First-principles data

Calculations on a Ga atom (bonded to 4 O; 3.03 Å from the defect) at interstitial H (charge -1; as a hydroxyl; nearest metals Ga at 2.4 Å, Zn at 2.4 Å, Zn at 2.5 Å, Ga at 3.0 Å and Ga at 3.4 Å) in amorphous Ga-Zn-O with Ga:Zn = 2:1 with LAK on r2SCAN geometries (remark: such values missed their lab check; a learned potential made the glass; metals trap two of the electrons; includes a lasting rearrangement of the glass) yield a quadrupole interaction constant C_Q of the ⁷¹Ga nucleus of -10.0 MHz.
Calculations on a Ga atom (bonded to 4 O; 3.34 Å from the defect) (the lower in coupling of 2 such) at an O vacancy (charge +2; the missing O was bonded to 2 In and 1 Ga; nearest metals In at 2.3 Å, In at 2.3 Å, Ga at 3.2 Å, Ga at 3.3 Å and Ga at 3.3 Å) in amorphous oxide with a metal composition of In:Ga:Zn = 1:1:2 with LAK on r2SCAN geometries (remark: such values missed their lab check; a learned potential made the glass; includes a lasting rearrangement of the glass) yield a quadrupole interaction constant C_Q of the ⁷¹Ga nucleus of 12.9 MHz.
Calculations on a Ga atom (bonded to 5 O; 3.36 Å from the defect) at an O vacancy with one H 2.6 Å away (charge -1; as H on metal; the missing O was bonded to 4 Ga; the metals nearest to the vacant site are Ga at 1.5 Å, Ga at 1.8 Å, Ga at 2.3 Å, Ga at 2.3 Å and Ga at 3.3 Å) in non-crystalline Ga$_{2}$O$_{3}$ with LAK on r2SCAN geometries (remark: such values missed their lab check; a learned potential made the glass; metals trap two of the electrons) yield a quadrupole interaction constant C_Q of the ⁷¹Ga nucleus of -16.4 MHz.
With DFT (r2SCAN), we obtain for a Ga atom (bonded to 4 O; 2.84 Å from the defect) at an O vacancy (charge +2; the missing O was bonded to 2 Ga and 2 Zn; nearest metals Ga at 2.0 Å, Zn at 2.4 Å, Ga at 2.8 Å, Zn at 2.9 Å and Zn at 3.3 Å) in amorphous oxide with a metal composition of In:Ga:Zn = 1:4:1 (remark: such values missed their lab check; a learned potential made the glass) a quadrupole interaction constant C_Q of the ⁷¹Ga nucleus of 27.6 MHz and a η$_{Q}$ of 0.32.